Computed values

densified a-SiO$_2$, reaction Si-O + H2O → Si-OH + H-O of one molecule with one Si-O bond, at one 1.61 Å bond picked as typical, with the attacked Si bonded to 4 O, and the leaving O to 2 Si at an angle of 143° to the bond, in the product by r2SCAN+rVV10 (remark: the glass is a bond-switching model) -> internuclear distance r between the attacked silicon and the leaving oxygen 2.97 Å, Si···O separation of the attacked centre and the guest molecule's O 1.64 Å, distance between the O of the molecule and the transferred H 3.36 Å, distance between the leaving-group oxygen and the transferring hydrogen 0.97 Å